First-principles data

We ran TM on Ge replacing Al (6-fold site) in Cu$_{2}$Al$_{3}$ [P$\bar{3}$m1] (1 in 18) (remark: doubtful: it includes the strain energy of another functional's geometry) and found that its substitutional energy is 0.8 eV. We ran DFT-PBEsol on the (101) surface plane of TiTa$_{4}$W$_{5}$ [P4/mmm] (9.4 Å film) and found that its density of states N(E) averaged over approximately E$_{F}$ ± 0.2 eV is 0.854 states/eV per atom. When the (110) surface of Co4Pt3Pd2Ni [P4/mmm] (3.8 Å film) is calculated with DFT-PBEsol, the mean nearest-neighbour (NN) spacing is 2.447 Å, the vertical distance between the film's topmost and bottommost nuclei is 1.924 Å and the shortest interatomic contact is 2.363 Å. We ran HISS on a neutral Ir-on-Si antisite defect (site 2 of 2) in SrCaIr$_{2}$Si$_{2}$ [P4mm] (24-atom cell) and found that its density of states N(E) averaged over approximately E$_{F}$ ± 0.4 eV is 0.375 states/eV per atom.